Sn3Se2Te (space group P-3m1), started as P-3m1 | rev-vdW-DF2 | calculated band gap: 0.00 eV
BeAg2PbS4 (space group I-42m, tetragonal) | r2SCAN meta-GGA | calculated band gap: 0.00 eV
C8H6Cl4 (space group P-1) | rVV10 | calculated band gap: 3.11 eV
Zr2CdC (space group P63/mmc) | HSE06 hybrid DFT | calculated band gap: 0.00 eV